DFT results

crystal  method  remark  step-edge diffusion hop rate per path along the lower side of the step at 25 °C [s⁻¹]  step-edge diffusion hop rate per path along the lower side of the step at 100 °C [s⁻¹]  step-edge diffusion hop rate per path along the lower side of the step at 250 °C [s⁻¹]  step-edge diffusion hop rate per path along the lower side of the step at 400 °C [s⁻¹]
isolated Pt adatom at a close-packed step edge of Cu(100)  transition-state theory on PBEsol with r2SCAN+rVV10's prefactor  the same calculation in r2SCAN+rVV10 missed its lab check on barriers  5700  320000  3e+07  3.8e+08